At the r2SCAN+D4 level, KNa<sub>2</sub>H<sub>3</sub>F<sub>6</sub> [No. 12] shows an E<sub>form</sub> of -2.40 eV atom⁻¹.
At the HSEsol level, Zn<sub>2</sub>Sc<sub>6</sub>O [No. 225] shows a lowest Γ-point phonon frequency excluding acoustic modes (imaginary reported as negative) of -63.63 cm⁻¹.